Simulation summary

reaction of 5 Ti(C<sub>6</sub>H<sub>6</sub>)<sub>2</sub>, 2 Si<sub>2</sub>Cl<sub>6</sub> and 6 H<sub>2</sub>, all gaseous, to give solid Ti<sub>5</sub>Si<sub>4</sub> plus 10 C<sub>6</sub>H<sub>6</sub> and 12 HCl in the gas phase by ωB97M-V with measured sublimation enthalpies and rev-vdW-DF2's formation energy of the solid (remark: this method missed its lab check) => ΔH_298K for the reaction -2.58 eV
reaction W(CO)6(g) + 2 (CH3)3CNH2(g) → W(s) + 11/4 CH3C(CH2)CH3(g) + 3 CO2(g) + N2(g) by ωB97M-V with measured sublimation enthalpies (remark: this method missed its lab check) => ΔH_298K for the reaction -0.92 eV
IrH(PF<sub>3</sub>)<sub>4</sub> + N<sub>2</sub>O reaction IrH(PF<sub>3</sub>)<sub>4</sub>(g) + 4 N<sub>2</sub>O(g) → Ir(s) + 4 POF<sub>3</sub>(g) + 1/2 H<sub>2</sub>(g) + 4 N<sub>2</sub>(g) by CCSD(T) with measured sublimation enthalpies => ΔH_298K for the reaction -13.46 eV
the reaction Ni(EtCp)2(g) + 14 O2(g) → Ni(s) + 14 CO2(g) + 9 H2(g) by ωB97M-V with measured sublimation enthalpies (remark: this method missed its lab check) => ΔH_298K for the reaction -57.77 eV
reaction Ni(acac)2(g) + SiH4(g) → NiSi(s) + 2 Hacac(g) + H2(g), Hacac: acetylacetone (enol), acac: acetylacetonate by CCSD(T) with measured sublimation enthalpies and rev-vdW-DF2's formation energy of the solid => ΔH_298K for the reaction -1.43 eV
the reaction CoH(PF3)4(g) + 2 SiH3N(CH3)2(g) → CoSi2(s) + 4 PF3(g) + 2 CH3NCH2(g) + 9/2 H2(g) by ωB97M-V with measured sublimation enthalpies and rev-vdW-DF2's formation energy of the solid (remark: this method missed its lab check) => ΔH_298K for the reaction 1.93 eV
reaction MoO2(acac)2(g) + 5/6 NH3(g) → Mo(s) + 7/4 Hacac(g) + 5/4 CO(g) + 5/12 N2(g) + 5/4 H2O(g), Hacac: acetylacetone (enol), acac: acetylacetonate by CCSD(T) with measured sublimation enthalpies => ΔH_298K for the reaction 1.45 eV
reaction Rh(acac)(cod)(g) + 3/4 (CH3)3CNH2(g) → Rh(s) + 15/4 CH3CHCH2(g) + 2 CH2CO(g) + 3/4 HCN(g), acac: acetylacetonate, cod: 1,5-cyclooctadiene by ωB97M-V with measured sublimation enthalpies (remark: this method missed its lab check) => ΔH_298K for the reaction 4.19 eV
the reaction MoCl4(g) + 4 SiH3N(CH3)2(g) → MoSi2(s) + 4 CH3NCH2(g) + 2 SiCl2(g) + 8 H2(g) by CCSD(T) with measured sublimation enthalpies and rev-vdW-DF2's formation energy of the solid => ΔH_298K for the reaction 2.80 eV
reaction 2 Ni(iPr-dad)2(g) + 5 Al(CH3)2Cl(g) → Ni2Al3(s) + 3/2 AlCl3(g) + 1/2 AlCl(g) + 17 C2H2(g) + 8 HCN(g) + 26 H2(g), iPr-dad: 1,4-diisopropyl-1,4-diazabutadiene by ωB97M-V with measured sublimation enthalpies and rev-vdW-DF2's formation energy of the solid (remark: this method missed its lab check) => ΔH_298K for the reaction 54.31 eV
reaction 3 MoH2Cp2(g) + 2 Si2Cl6(g) + 12 H2(g) → Mo3Si(s) + 3 SiCl4(g) + 15 C2H4(g) by ωB97M-V with measured sublimation enthalpies and rev-vdW-DF2's formation energy of the solid (remark: this method missed its lab check) => ΔH_298K for the reaction -3.19 eV